Simulation summary

At the WC level, CGe2Si5 (space group P3m1) shows a calculated bandgap of 0.00 eV.
At the LDA level, 2H-tungsten disulphide (-4.5% [1-100] uniaxial strain) shows a strain energy per atom of 30.01 meV/atom and a uniaxial normal stress (compression negative) of -12.70 GPa.
At the r2SCAN+SOC level, In<sub>2</sub>AsAlSb<sub>4</sub> (space group Pm, monoclinic) shows a mean density of states in a window of roughly ±0.2 eV centred on E<sub>F</sub> of 0.051 states/eV per atom.
According to PBEsol, Sr<sub>2</sub>CN<sub>2</sub>I<sub>2</sub> (space group C2/m, monoclinic) (same cell size and shape as Ba<sub>2</sub>CN<sub>2</sub>I<sub>2</sub>) has a calculated lowest direct bandgap of 3.790 eV.
At the PBEsol level, Al<sub>3</sub>MgBa (space group I-4m2, tetragonal) (+2% [100] uniaxial strain) shows a volume per atom of 24.7 Å3/atom.
At the rVV10 level, YTiBr2Cl4 (space group P1) shows a highest Γ-point phonon frequency of the simulation cell of 299.5 1/cm, a maximum local spin moment of 0.828 μ_B and an YBrCl<sub>2</sub>–TiBrCl<sub>2</sub> mixing energy (P1 endmembers as reference) of 23.40 meV/atom.
At the BEEF-vdW level, AgPd (space group P-6m2, hexagonal) shows a volume per atom of 17.0 Å3/atom.
At the SevenNet-l3i5 (machine-learned potential) level, MoTa<sub>3</sub>Hf<sub>2</sub>C<sub>6</sub> (space group P-3m1, trigonal) (remark: without LO-TO splitting) shows a highest Γ-point phonon frequency of 682 1/cm.